First-principles data

crystal & symmetry & case & theory & result \\
\hline
In5PAs4 & Imm2 & (010) surface, 10.7 Å film & DFT-LDA & electron affinity 4.48 eV \\
MgTiPd & P4/nmm & - & r²SCAN & lattice constant a 3.162 Å; lattice constant c 10.06 Å \\